{"compound": "KAlTe₂", "space_group": "C2/c, No. 15", "method": "r2SCAN+D3(BJ)", "volume per atom [Å3/atom]": 35.7}
{"compound": "Ta2GeSi3", "space_group": "C2", "method": "r2SCAN", "enthalpy of formation [eV per atom]": -0.34}
{"compound": "CoNi₃Te₄O₄", "space_group": "I4mm, No. 107", "method": "r2SCAN", "net magnetic moment μ [Bohr magnetons per atom]": 0.24}
{"compound": "TlHF₂", "space_group": "R3̄m, No. 166", "method": "AFQMC", "cohesive energy (E_coh) [eV per atom]": 3.380}